Calculated properties

formula & symmetry & system & method & remark & γ$_{surf}$ [J/m2] \\
\hline
NaCuTe$_2$ & P2$_1$/c & (10-4) slab & DFT (r2SCAN) & - & 0.24 \\
ScTeSe$_4$ & C2/m & (11-1) slab & r2SCAN+rVV10 & - & 0.28 \\
CaTiTeO$_6$ & P312 & (0001) slab & DFT (r2SCAN) & - & 0.90 \\
N$_2$SeS$_2$O$_2$ & C2/c & (11-1) slab & r2SCAN+rVV10 & - & 0.21 \\
Sm$_2$Ir$_2$Ge & Immm & (103) slab & DFT (r2SCAN) & - & 1.27 \\
NaGe3SbTe5 & Cm & (101) surface & r2SCAN+rVV10 & - & 0.34 \\
Nb$_3$Te & Pm-3n & (321) slab & DFT (r2SCAN) & - & 1.76 \\
C$_4$P$_2$F$_{12}$ & P2$_1$/c & (111) slab & r2SCAN+rVV10 & - & 0.11 \\
NiFeS$_4$ & P2$_1$/c & (100) slab & DFT (r2SCAN) & - & 0.75 \\
TaBe3 & R-3m & (11-26) surface & DFT (r2SCAN) & - & 3.05 \\
ZrTi$_2$Ge & P4$_2$/n & (120) slab & r2SCAN+rVV10 & - & 2.09 \\
KTP-type KSnO(AsO$_4$) & - & (201) slab & DFT (r2SCAN) & - & 0.94 \\
CdZnSn$_2$As$_4$ & I-4 & (103) slab & r2SCAN+rVV10 & - & 0.80 \\
Zr$_6$Sb$_2$N & C2/m & (201) slab & DFT (r2SCAN) & - & 1.72 \\
TaCo$_2$Al$_5$ & I4/mmm & (114) slab, without spin polarization & DFT (r2SCAN) & - & 2.03 \\
CdIn$_2$Br$_4$ & Pbam & (201) slab & DFT (r2SCAN) & perhaps lowered by a distortion & 0.19 \\
AgZnAl$_2$ & R-3m & (10-17) slab & DFT (r2SCAN) & - & 0.84 \\
brannerite-type zinc metavanadate & - & (111) slab & r2SCAN+rVV10 & - & 0.90 \\
La$_3$Ga$_5$SnO$_{14}$ & P321 & (02-21) slab & DFT (r2SCAN) & - & 1.26 \\
lithium aluminum diselenide & I-42d & (101) slab & DFT (r2SCAN) & - & 0.55 \\
SmNi2Sn2 & P4/nmm & (100) surface, no spin & DFT (r2SCAN) & - & 1.19 \\
N$_2$S$_3$O$_5$ & P2$_1$/c & (10-1) slab & r2SCAN+rVV10 & - & 0.15 \\
gallium bismide & P4/nmm & (102) slab & r2SCAN+rVV10 & - & 0.43 \\
W$_2$Mo$_3$Si$_3$ & Ibam & (130) slab & DFT (r2SCAN) & - & 2.71 \\